First-principles data

transition-state theory on rev-vdW-DF2//r2SCAN+rVV10 (no better than guessing on published processes) gives the initial uptake of bis(ethylcyclopentadienyl)ruthenium after the inhibitor acetylacetone (enol) (100 Pa; a full layer wherever it stays) on clean Cu(111) vs. SiOCH modelled as methylated a-SiO₂ with 2.8 Si-CH₃/nm² and 1.4 OH/nm² (at 10 Pa precursor) (remark: this method missed its lab check on sticking probabilities; first steps on ideal surfaces, not a film's selectivity; one patch of a glass that a learned potential made; the limits are for a further step that takes 1 s or no time; the slab may have a lower form; this approach missed its lab check on selectivity; uptake on Cu(111) may be too high; uptake on SiOCH may be too high) a lower bound on log10 of the ratio of uptake rates, Cu(111) to SiOCH, at 150 °C of 12.1, a lower bound on log10 of the ratio of uptake rates, Cu(111) to SiOCH, at 250 °C of 11.2, a lower bound on log10 of the ratio of uptake rates, Cu(111) to SiOCH, at 350 °C of 8.9, an upper estimate of log10 of the uptake rate on Cu(111) relative to SiOCH at 150 °C of 17.2, an upper estimate of log10 of the uptake rate on Cu(111) relative to SiOCH at 250 °C of 13.0 and an upper estimate of log10 of the uptake rate on Cu(111) relative to SiOCH at 350 °C of 10.4.